Simulation summary

Within LAK on r²SCAN geometries, a Zn atom (bonded to 5 O; 3.77 Å from the defect) at an O vacancy holding one H (charge -1; as H on metal; the missing O was bonded to 3 In; nearest metals In at 1.6 Å, In at 2.1 Å, In at 2.2 Å, Ga at 2.9 Å and Ga at 3.5 Å) in amorphous InGaZnO4 generated with a cooling rate of 3 K/ps (remark: such values missed their lab check; a learned potential made the glass; metals trap two of the electrons, and in HSE06 such forms are almost never as stable as charge +1) is found to have a ⁶⁷Zn NMR quadrupolar coupling parameter C_Q of 21.7 MHz.